DFT results

Crystal & Symmetry & Functional & Mean atomic volume [Å³/atom] \\
\hline
K2YBiTe4 & P2/m & r2SCAN+rVV10 & 35.7 \\